First-principles data

Calculations on cleavage fracture on a (111) plane decorated with Be_Ir substitutional defects in cubic iridium in Fm-3m, no. 225 (3.91 Be per nm² or 1 per 4 primitive cells of the plane, neutral cell, cut between atomic planes 2.22 Å apart) with r2SCAN meta-GGA yield a rigid separation energy (rigidly separated, far apart) of 5.287 J/m².